Calculated properties

ωB97M-V/C-PCM//B3LYP-D4 gives HF attack on a Si(OH)2F-OSi(OH)3 cluster representing SiO2 with Si–O bond rupture in aqueous medium (1 extra explicit H2O, etchant concentration 1 mol/L, stepwise via adduct) (remark: this method missed its lab check) a relative Gibbs energy of the pre-reactive complex (25 °C, separated reactants as zero) of 20.2 kJ mol⁻¹, a ΔG‡(TS1) vs. separated reactants (Si–F formation + H transfer, 25 °C) of 54.0 kJ mol⁻¹, a ΔG(INT1, adduct) at 25 °C relative to separated reactants of 45.7 kJ mol⁻¹, a G_rel of intermediate 2 (adduct, 25 °C, reference: reactants at infinite separation) of 20.1 kJ mol⁻¹, a G(TS3, 2 H transfers) − ΣG(isolated reactants) at 25 °C of 61.1 kJ mol⁻¹ and a Gibbs energy ΔG at 25 °C of the third intermediate (an adduct) referenced to infinitely separated reactants of 35.3 kJ mol⁻¹.

ωB97M-V/C-PCM//B3LYP-D4 predicts that the attack of aqueous HF on SiH(SiH3)2–H (molecular model of Si) with Si–H bond rupture (no-adduct direct mechanism, +1 explicit H2O, 1 M etchant) (remark: this method missed its lab check) has a relative Gibbs energy of the pre-reactive complex (25 °C, separated reactants as zero) of 33.5 kJ mol⁻¹, a G(TS) − ΣG(isolated reactants) at 25 °C for Si–F formation and Si–H scission with H transfer of 163.9 kJ mol⁻¹ and a relative Gibbs energy of the post-reaction complex (25 °C, separated reactants as zero) of -38.8 kJ mol⁻¹.

PBE0-D3(BJ)/SMD//B3LYP-D4 gives the aqueous cleavage of the Si-O bond of Si(OH)2-O in the ring Si(OH)2O(SiH2O)4 (a cluster model of SiO2) by HO2⁻ (keeping its O-O bond) (explicit solvation by 3 further H2O, 1 mol dm⁻³ etchant, by an associative mechanism) (remark: this method missed its lab check) a relative Gibbs energy of the pre-reactive complex (25 °C, separated reactants as zero) of -20.0 kJ mol⁻¹, a Gibbs free energy of the first transition state (Si-O bond formation) relative to the separated reactants at 25 °C of 24.2 kJ mol⁻¹, a free energy of the adduct intermediate relative to the isolated reactants at 25 °C of -0.5 kJ mol⁻¹, a Gibbs energy at 25 °C of the second transition state, where the silicon–oxygen bond breaks, referenced to infinitely separated reactants of 40.0 kJ mol⁻¹ and a relative Gibbs energy of the post-reaction complex (25 °C, separated reactants as zero) of -2.0 kJ mol⁻¹.

ωB97M-V/C-PCM//B3LYP-D4 gives OH⁻-mediated Al–O bond cleavage in the Al(OH)2(H2O)-OSi(OH)3 cluster model of aluminum silicate in aqueous solution (3 extra explicit H2O, [etchant] = 1 M, hydrolysis pathway) (remark: this method missed its lab check; includes the metal's uptake of water; the metal may hold too few waters; forms with a further bridge, which can be much lower, were left out) a relative Gibbs energy of the pre-reactive complex (25 °C, separated reactants as zero) of -90.1 kJ mol⁻¹, a ΔG‡ (Al–O cleavage, 25 °C, vs. separated reactants) of -37.7 kJ mol⁻¹ and a relative Gibbs energy of the post-reaction complex (25 °C, separated reactants as zero) of -70.9 kJ mol⁻¹.

r2SCAN-D4/SMD//B3LYP-D4 predicts that the aqueous cleavage of the Si-H bond of Si-H on the dimer of a nine-atom cage cut from Si(100) and capped with H (a cluster model of silicon) by OH⁻ with N(CH3)4⁺ (1 M pre-complexed etchant, +3 explicit H2O, associative route) (remark: this method missed its lab check) has a relative Gibbs energy of the pre-reactive complex (25 °C, separated reactants as zero) of 26.6 kJ mol⁻¹, a Gibbs free energy of the first transition state (Si-O bond formation) relative to the separated reactants at 25 °C of 48.2 kJ mol⁻¹, a free energy of the adduct intermediate relative to the isolated reactants at 25 °C of 25.0 kJ mol⁻¹, a free energy of the Si–H cleavage/H-transfer transition state TS2 at 25 °C relative to the reactants at infinite separation of 52.8 kJ mol⁻¹ and a relative Gibbs energy of the post-reaction complex (25 °C, separated reactants as zero) of -63.7 kJ mol⁻¹.

r2SCAN-D4/SMD//B3LYP-D4 gives the aqueous cleavage of the Si-C bond of Si(OH)F2-CH2SiH3 (a cluster model of SiC or SiCO) by NH2O⁻ (3 further explicit waters, etchant at 1 mol/L, associative path) (remark: this method missed its lab check) a relative Gibbs energy of the pre-reactive complex (25 °C, separated reactants as zero) of -36.9 kJ mol⁻¹, a Gibbs energy of the first transition state relative to the separated reactants (2 Si-O bonds form and H transfer, 25 °C) of 60.3 kJ/mol, a free energy of the adduct intermediate relative to the isolated reactants at 25 °C of 10.8 kJ mol⁻¹, a Gibbs free energy change ΔG on going from the separated reactants to the second TS (Si–C scission and hydrogen transfer) at 25 °C of 65.0 kJ mol⁻¹ and a relative Gibbs energy of the post-reaction complex (25 °C, separated reactants as zero) of -121.0 kJ mol⁻¹.

PBE0-D3(BJ)/SMD//B3LYP-D4 gives the aqueous cleavage of the Ge-O bond of Ge(GeH3)3-OGeH3 (a cluster model of germanium's native oxide) by H2O2 (keeping its O-O bond) (with 3 extra water molecules treated explicitly, 1 mol L⁻¹ etchant, direct pathway involving no adduct) (remark: this method missed its lab check) a relative Gibbs energy of the pre-reactive complex (25 °C, separated reactants as zero) of 14.8 kJ mol⁻¹ and a relative Gibbs energy of the post-reaction complex (25 °C, separated reactants as zero) of 21.5 kJ mol⁻¹.

r2SCAN-D4/SMD//B3LYP-D4 predicts that the cleavage of the Si-N bond in Si(NH2)(OH)2-N(SiH3)2 (Si3N4 cluster model) by aqueous F⁻ in the presence of NH4⁺ (1 M pre-complexed etchant, +3 explicit H2O, associative route) (remark: this method missed its lab check) has a relative Gibbs energy of the pre-reactive complex (25 °C, separated reactants as zero) of 9.2 kJ mol⁻¹, a ΔG‡(TS1) vs. separated reactants (Si–F formation + H transfer, 25 °C) of 40.4 kJ mol⁻¹, a ΔG(INT1, adduct) at 25 °C relative to separated reactants of -3.9 kJ mol⁻¹, a Gibbs free energy of TS2 (Si–O bond formation with H transfer) relative to the separated reactants at 25 °C of 39.9 kJ mol⁻¹, a G_rel of intermediate 2 (adduct, 25 °C, reference: reactants at infinite separation) of 10.1 kJ mol⁻¹ and a G(TS3, H transfer) − G(isolated reactants) at 25 °C of 23.1 kJ mol⁻¹.

PBE0-D3(BJ)/SMD//B3LYP-D4 gives the reaction of H3O⁺(aq) with the In2O3 model cluster InCl2(H2O)-OIn(OH)2(H2O) that hydrolyzes the In–O bond (3 extra explicit H2O, [etchant] = 1 M, hydrolysis pathway) (remark: this method missed its lab check; includes the metal's uptake of water; the metal may hold too few waters; forms with a further bridge, which can be much lower, were left out) a relative Gibbs energy of the pre-reactive complex (25 °C, separated reactants as zero) of -55.3 kJ mol⁻¹, a ΔG‡ (In–O cleavage, 25 °C, vs. separated reactants) of -23.8 kJ mol⁻¹ and a relative Gibbs energy of the post-reaction complex (25 °C, separated reactants as zero) of -35.8 kJ mol⁻¹.

LC-ωPBE-D3(BJ)/SMD//B3LYP-D4 predicts that the aqueous oxidation of the Si-Si bond of SiF3-Si(SiH3)(GeH3)2 (a cluster model of SiGe) by HO2⁻ (3 further explicit waters, etchant at 1 mol/L, multistep oxidation) (remark: this method missed its lab check) has a relative Gibbs energy of the pre-reactive complex (25 °C, separated reactants as zero) of 20.6 kJ mol⁻¹, a free energy of the adduct intermediate relative to the isolated reactants at 25 °C of -52.1 kJ mol⁻¹, a relative Gibbs energy of TS2 at 25 °C (forming Si-O, breaking Si-Si and O-O, transferring H, separated reactants = 0) of 6.4 kJ mol⁻¹ and a relative Gibbs energy of the post-reaction complex (25 °C, separated reactants as zero) of -566.6 kJ mol⁻¹.

r2SCAN-D4/SMD//B3LYP-D4 predicts that HF2⁻ attack on a Ge(OH)F2-SiH3 cluster representing SiGe with Ge–Si bond rupture in aqueous medium (explicit solvation by 3 further H2O, 1 mol dm⁻³ etchant, by an associative mechanism) (remark: this method missed its lab check) has a relative Gibbs energy of the pre-reactive complex (25 °C, separated reactants as zero) of 13.6 kJ mol⁻¹, a ΔG(INT1, adduct) at 25 °C relative to separated reactants of -10.2 kJ mol⁻¹, a G_rel of intermediate 2 (adduct, 25 °C, reference: reactants at infinite separation) of 21.7 kJ mol⁻¹, a Gibbs free energy of TS3 (Ge-Si bond cleavage and H transfer) relative to the separated reactants at 25 °C of 119.6 kJ mol⁻¹ and a relative Gibbs energy of the post-reaction complex (25 °C, separated reactants as zero) of -33.8 kJ mol⁻¹.

PBE0-D3(BJ)/SMD//B3LYP-D4 gives HF2⁻-mediated In–O bond cleavage in the In(OH)2(H2O)-OSi(OH)3 cluster model of indium silicate in aqueous solution (3 added explicit waters, c(etchant) = 1 mol/L, via initial addition of the new group to the metal) (remark: this method missed its lab check; includes the metal's uptake of water; the metal may hold too few waters; forms with a further bridge, which can be much lower, were left out) a relative Gibbs energy of the pre-reactive complex (25 °C, separated reactants as zero) of -41.2 kJ mol⁻¹, a Gibbs free energy of the first transition state (In-F bond formation) relative to the separated reactants at 25 °C of -13.4 kJ mol⁻¹, a ΔG(INT1) at 25 °C relative to separated reactants (scissile bond intact, incoming non-water ligand coordinated to the metal) of -54.8 kJ mol⁻¹, a Gibbs energy at 25 °C of the second transition state, where the indium–fluorine bond forms, referenced to infinitely separated reactants of -18.5 kJ mol⁻¹, a relative Gibbs energy ΔG of INT2 (bond uncleaved, incoming non-water group bound to the metal, 25 °C, separated reactants as zero) of -55.1 kJ mol⁻¹ and a G(TS3, 2 H transfers) − ΣG(isolated reactants) at 25 °C of -41.1 kJ mol⁻¹.

LC-ωPBE-D3(BJ)/SMD//B3LYP-D4 gives OH⁻ attack on a MoO2(OH)-OMoO2OH cluster representing MoO3 with Mo–O bond rupture in aqueous medium (cluster-continuum, 1 added explicit waters, etchant at 1 M, hydrolysis path) (remark: this method missed its lab check; includes the metal's uptake of water; the metal may hold too few waters; with so few waters the separated reactants lie too high, so the etchant seems too reactive; forms with a further bridge, which can be much lower, were left out) a relative Gibbs energy of the pre-reactive complex (25 °C, separated reactants as zero) of -102.0 kJ mol⁻¹, a ΔG‡ (Mo–O cleavage, 25 °C, vs. separated reactants) of -87.7 kJ mol⁻¹ and a relative Gibbs energy of the post-reaction complex (25 °C, separated reactants as zero) of -98.4 kJ mol⁻¹.

ωB97M-V/SMD//B3LYP-D4 gives F⁻-mediated aqueous Si-O bond scission in SiH(CH3)2-OSiH3, modelling a silylated oxide or a low-k film (explicit solvation by 3 further H2O, 1 mol dm⁻³ etchant, by an associative mechanism) (remark: this method missed its lab check) a relative Gibbs energy of the pre-reactive complex (25 °C, separated reactants as zero) of 39.5 kJ mol⁻¹, a Gibbs free energy of the first transition state (Si-F bond formation) relative to the separated reactants at 25 °C of 57.1 kJ mol⁻¹, a free energy of the adduct intermediate relative to the isolated reactants at 25 °C of 55.1 kJ mol⁻¹, a Gibbs energy at 25 °C of the second transition state, where the silicon–oxygen bond breaks, referenced to infinitely separated reactants of 69.9 kJ mol⁻¹ and a relative Gibbs energy of the post-reaction complex (25 °C, separated reactants as zero) of 58.4 kJ mol⁻¹.

DLPNO-CCSD(T)/CBS//B3LYP-D4 plus ωB97M-V/SMD solvation gives HF attack on cluster-modeled low-k organosilicate (Si(OH)3-CH3) in water with Si-C bond rupture (explicit solvation by 4 further H2O, 1 mol dm⁻³ etchant, by an associative mechanism) (remark: this method missed its lab check) a relative Gibbs energy of the pre-reactive complex (25 °C, separated reactants as zero) of 26.0 kJ mol⁻¹, a G(TS1) − ΣG(isolated reactants) at 25 °C (Si–F bond formation and 2 H transfers) of 73.1 kJ mol⁻¹, a free energy of the adduct intermediate relative to the isolated reactants at 25 °C of 30.1 kJ mol⁻¹, a free energy of the second transition state (Si–C bond breaking, 4 hydrogen transfers) with respect to the isolated reactants at 25 °C of 176.9 kJ mol⁻¹ and a relative Gibbs energy of the post-reaction complex (25 °C, separated reactants as zero) of -96.8 kJ mol⁻¹.

r2SCAN-D4/SMD//B3LYP-D4 gives the etch reaction of Ge(OH)3-GeH3 with NH4⁺/HF2⁻ (germanium cluster model, Ge-Ge bond breaking, aqueous) (1 M pre-complexed etchant, +3 explicit H2O, associative route) (remark: this method missed its lab check) a relative Gibbs energy of the pre-reactive complex (25 °C, separated reactants as zero) of 16.2 kJ mol⁻¹, a ΔG‡(TS1) vs. separated reactants (Ge–F formation + H transfer, 25 °C) of 43.6 kJ mol⁻¹, a ΔG(INT1, adduct) at 25 °C relative to separated reactants of 23.6 kJ mol⁻¹, a ΔG(separated reactants → TS2) for Ge–Ge bond cleavage at 25 °C of 139.7 kJ mol⁻¹, a G(INT2) − G(separated reactants) at 25 °C (bond broken, new group on the center) of 129.9 kJ mol⁻¹ and a G(TS3, H transfer) − G(isolated reactants) at 25 °C of 128.6 kJ mol⁻¹.